With MACE-MPA-0 (machine-learned potential), we obtain for Hf4AgAu3Cu16 (P-43m) a formation enthalpy of -0.23 eV/atom.

Calculations on CuMnTe$_2$ (P-4m2) with LAK (remark: doubtful: it includes the strain energy of another functional's geometry) yield a formation enthalpy of -0.32 eV/atom.

Experimentally, La2O3 (P-3m1) has a formation enthalpy of -428.5 kcal/mol, or -3.716 eV/atom (298 K). Calculations on cubic La$_2$O$_3$ (Ia-3) with AM05 (remark: doubtful: it includes the strain energy of another functional's geometry) yield a formation enthalpy of -3.44 eV/atom.

Calculations on ZrNiSi (P6$_3$mc) with DFT-LDA (remark: doubtful: it includes the strain energy of another functional's geometry) yield a formation enthalpy of -0.90 eV/atom.

With DFT (PBEsol), we obtain for CsRbPdH$_4$ (P-4n2) a formation enthalpy of -0.31 eV/atom.

With DFT (PBEsol), we obtain for AgIBr$_2$ (C2/m) a formation enthalpy of -0.35 eV/atom.

As measured, PbMoO4 (I41/a) has a formation enthalpy of -1051.9 kJ/mol (wulfenite, 298.15 K). Calculations on wulfenite (PbMoO4) (I41/a) with HSE06 hybrid DFT yield a formation enthalpy of -1.82 eV/atom.

Measurements on ZnSnAs2 (I-42d) find a formation enthalpy of -58.6 kJ/mol. Calculations on chalcopyrite ZnSnAs$_2$ with DFT-LDA yield a formation enthalpy of -0.09 eV/atom.

Calculations on HfTaNb (I4mm) with r2SCAN meta-GGA yield a formation enthalpy of 0.07 eV/atom.

With LAK, we obtain for MgBe2S3 (Cc) (remark: doubtful: it includes the strain energy of another functional's geometry) a formation enthalpy of -1.33 eV/atom.

With HSE06 hybrid DFT, we obtain for WTi$_2$VC$_4$ (R3m) (remark: doubtful: it includes the strain energy of another functional's geometry) a formation enthalpy of -0.62 eV/atom.

Calculations on NbWMo2Si2Ge6 (Imm2) with r2SCAN-L yield a formation enthalpy of -0.07 eV/atom.

Experiment gives BaN6 (P21/m) a formation enthalpy of -5.3 kcal/mol, or -0.0328 eV/atom. Calculations on BaN$_6$ (P2$_1$/m) with r2SCAN meta-GGA yield a formation enthalpy of -0.24 eV/atom.

With MACE-MPA-0+D3(BJ) (machine-learned potential), we obtain for Cd$_5$ZnS$_5$Se (Cm) a formation enthalpy of -0.68 eV/atom.

Calculations on La$_3$NbO$_7$ (Cmcm) with HSE06 hybrid DFT yield a formation enthalpy of -3.49 eV/atom.

Calculations on Ca$_3$RuFe$_2$O$_9$ (P-3m1) with r2SCAN meta-GGA yield a formation enthalpy of -2.15 eV/atom.

Calculations on a sheet of Hf2TaSe4Te2 (C2/m) (1 layer) with HSE06+D3(BJ) (remark: doubtful: it includes the strain energy of another functional's geometry) yield a formation enthalpy of -0.91 eV/atom.

Calculations on Sc$_6$Ga$_2$N (Fm-3m) with PET-MAD-S 1.6 (machine-learned potential) yield a formation enthalpy of -0.88 eV/atom.

With PET-OMAD-S (machine-learned potential), we obtain for Ca$_2$Zn$_3$ (Immm) a formation enthalpy of -0.26 eV/atom.

Calculations on Mg$_4$Co$_3$RhSi$_2$ (Amm2) with MACE-MPA-0 (machine-learned potential) yield a formation enthalpy of -0.30 eV/atom.

Calculations on RbAgO$_2$ (Cmcm) with optPBE-vdW yield a formation enthalpy of -0.86 eV/atom.

Calculations on NiPdSi (P-62m) with r2SCAN+rVV10 yield a formation enthalpy of -0.49 eV/atom.

Calculations on Y$_7$Pd$_2$Se$_2$ (Imm2) with DFT (PBEsol) yield a formation enthalpy of -1.00 eV/atom.

Calculations on Ru$_4$Co$_7$Ni (P3m1) with MACE-MPA-0 (machine-learned potential) yield a formation enthalpy of 0.12 eV/atom.